Simulation summary

formula	space group	case	theory	remark	result
BiSbSeTe2	C2/m	+1.6% biaxial strain in the (100) plane	r2SCAN+D3(BJ)	-	energy relative to the unstrained cell 3.896 meV/atom; mean in-plane stress, positive in tension 1.209 GPa
CdPb5O6	-	ultrathin sheet, uniaxial ΔL/L0 = -0.5% along the in-plane direction orthogonal to a shortest lattice vector	GGA-PBEsol	-	energy relative to the unstrained cell 0.056 meV/atom; uniaxial stress, positive in tension -0.054 N/m
PbSb2O6-type calcium metaantimonate	-	+1.5% strain applied along the [1-100] axis	SevenNet-0 (machine-learned potential)	-	energy relative to the unstrained cell 1.528 meV/atom; uniaxial stress, positive in tension 2.372 GPa
W2Mo	No. 164	(0001)-plane biaxial strain: +1.5%	EAM (force field)	-	energy relative to the unstrained cell 11.42 meV/atom; mean in-plane stress, positive in tension 7.587 GPa
SnCSi6	No. 111	under biaxial strain of -1.5% in the (001) plane, other dimensions fixed	GGA-PBE	-	energy relative to the unstrained cell 5.971 meV/atom; mean in-plane stress, positive in tension -3.352 GPa
GaAlS3	Cc	-0.75% biaxial strain in the (001) plane	GGA-PBEsol	-	energy relative to the unstrained cell 0.661 meV/atom; mean in-plane stress, positive in tension -0.544 GPa
Si3Ge3N8	Pm	-0.5% biaxial strain in the (001) plane	CHGNet 0.3.0 (machine-learned potential)	-	energy relative to the unstrained cell 0.445 meV/atom; mean in-plane stress, positive in tension -1.222 GPa
TlBiMo2O6	No. 25	(100)-plane biaxial strain: -1.5%	rev-vdW-DF2	doubtful	energy relative to the unstrained cell 6.626 meV/atom
Bi2Sb2Te3Se3	-	ultrathin sheet, in-plane εxx = εyy = +1.6%	PET-OMat-S (machine-learned potential)	-	energy relative to the unstrained cell 3.090 meV/atom; mean in-plane stress, positive in tension 0.949 N/m
TaNb3O8	No. 12	under uniaxial strain of +2% in the [100] direction, other dimensions fixed	MACE-MPA-0 (machine-learned potential)	-	energy relative to the unstrained cell 4.442 meV/atom; uniaxial stress, positive in tension 5.790 GPa
Ti3Co3Ge2Si	No. 174	(0001)-plane biaxial strain: +1%	PET-MAD-S 1.6 (machine-learned potential)	-	energy relative to the unstrained cell 1.831 meV/atom; mean in-plane stress, positive in tension 2.232 GPa
Ba2ZrPbO6	No. 225	(111)-plane biaxial strain: -0.75%	PET-OMat-S (machine-learned potential)	-	energy relative to the unstrained cell 1.310 meV/atom; mean in-plane stress, positive in tension -1.789 GPa
orthorhombic nickel monosilicide	No. 62	-1.2% strain applied along the [001] axis	CHGNet 0.3.0 (machine-learned potential)	-	energy relative to the unstrained cell 0.240 meV/atom; uniaxial stress, positive in tension -0.489 GPa
ScTaCl8	No. 3	under biaxial strain of +2% in the (001) plane, other dimensions fixed	LDA	doubtful: it includes the strain energy of another functional's geometry	energy relative to the unstrained cell 9.922 meV/atom
HfSnO4	Cmmm	+1% biaxial strain in the (001) plane	PET-OMAD-S (machine-learned potential)	-	energy relative to the unstrained cell 2.474 meV/atom; mean in-plane stress, positive in tension 3.178 GPa
SiGe5N8	No. 6	(001)-plane biaxial strain: +1.5%	GGA-PBEsol	-	energy relative to the unstrained cell 5.839 meV/atom; mean in-plane stress, positive in tension 5.255 GPa
trigonal Te	P3121	+1% biaxial strain in the (10-10) plane	SevenNet-0+D3(BJ) (machine-learned potential)	doubtful	energy relative to the unstrained cell 0.285 meV/atom; mean in-plane stress, positive in tension 0.153 GPa
GaAl2P3	No. 9	(010)-plane biaxial strain: +1.2%	PET-MAD-S 1.6+D3(BJ) (machine-learned potential)	-	energy relative to the unstrained cell 3.283 meV/atom; mean in-plane stress, positive in tension 2.096 GPa
ZrSnSe4	-	ultrathin sheet, in-plane εxx = εyy = -1.5%	GGA-PBE	-	energy relative to the unstrained cell 4.441 meV/atom; mean in-plane stress, positive in tension -1.122 N/m
B1 calcium telluride	-	+1% strain applied along the [001] axis	r²SCAN	-	energy relative to the unstrained cell 0.800 meV/atom; uniaxial stress, positive in tension 0.812 GPa
zinc-blende indium phosphide	-	-1.5% strain applied along the [110] axis	GFN1-xTB (tight binding)	-	energy relative to the unstrained cell 1.354 meV/atom; uniaxial stress, positive in tension -1.096 GPa
Pb2Hg3S5	No. 119	(001)-plane biaxial strain: -3%	PET-OMat-S (machine-learned potential)	-	energy relative to the unstrained cell 5.013 meV/atom; mean in-plane stress, positive in tension -0.897 GPa
disilicon dinitride oxide	No. 36	(001)-plane biaxial strain: -3%	LDA	-	energy relative to the unstrained cell 19.42 meV/atom; mean in-plane stress, positive in tension -8.411 GPa
Al4P3As	Cm	+3.6% biaxial strain in the (001) plane, other dimensions held	MACE-MPA-0 (machine-learned potential)	-	energy relative to the unstrained cell 34.83 meV/atom; mean in-plane stress, positive in tension 6.760 GPa
MnFe3Ni4	No. 10	under biaxial strain of +1.5% in the (001) plane, other dimensions fixed	MEAM (force field)	-	energy relative to the unstrained cell 6.246 meV/atom; mean in-plane stress, positive in tension 5.536 GPa
Sn2Sb2Se5	Cm	+2.4% biaxial strain in the (001) plane	GGA-PBEsol	doubtful	energy relative to the unstrained cell 8.994 meV/atom
La2YLuO6	No. 156	(0001)-plane biaxial strain: -1%	GGA-PBEsol	-	energy relative to the unstrained cell 2.288 meV/atom; mean in-plane stress, positive in tension -2.490 GPa
TaNbN2	No. 164	[1-100], [0001] shear strain component = +1.5%	MACE-MPA-0 (machine-learned potential)	-	energy relative to the unstrained cell 1.201 meV/atom; shear stress 2.371 GPa
Cs3TaO8	I-42m	-1.5% biaxial strain in the (110) plane	r²SCAN	-	energy relative to the unstrained cell 1.509 meV/atom; mean in-plane stress, positive in tension -0.672 GPa
Sn2GeSiO8	No. 65	(010)-plane biaxial strain: -1%	GGA-PBEsol	-	energy relative to the unstrained cell 4.806 meV/atom; mean in-plane stress, positive in tension -7.078 GPa
Pb4SSeTe2	C2/m	-0.75% uniaxial strain along [100]	LDA	-	energy relative to the unstrained cell 0.247 meV/atom; uniaxial stress, positive in tension -0.347 GPa
alpha-gallium oxide	No. 167	under uniaxial strain of +2.4% in the [0001] direction, other dimensions fixed	GFN1-xTB (tight binding)	-	energy relative to the unstrained cell 3.872 meV/atom; uniaxial stress, positive in tension 4.845 GPa